Task: estimate the WC result for Y<sub>3</sub>Au<sub>2</sub>In (space group P4/mmm, tetragonal) (biaxial ε<sub>∥</sub> = -1%, (100) plane).
Answer: mean atomic volume 23.0 Å³ per atom